r²SCAN predicts that the (101) facet of orthorhombic VW [Cmmm] has a surface energy per unit area of 3.45 J m-2.
r²SCAN gives the (100) facet of paracostibite CoSbS (non-spin-polarized) a surface energy per unit area of 1.08 J m-2.